crystal & system & functional & remark & quadrupole coupling constant C_Q of ¹¹⁵In [MHz] \\
\hline
low-density a-InGaZnO$_{4}$ model with ρ = 5.53 g·cm⁻³ & In atom (bonded to 4 O and 1 H; to 5 O without the defect; 2.18 Å from the defect) at an O vacancy holding one H (charge +1; as H on metal; the missing O was bonded to 1 In and 2 Ga; nearest metals Ga at 1.8 Å, Ga at 1.8 Å, In at 2.2 Å, Zn at 3.4 Å and In at 3.4 Å) & LAK on r²SCAN geometries & such values missed their lab check, which had only other elements; a learned potential made the glass & 375 \\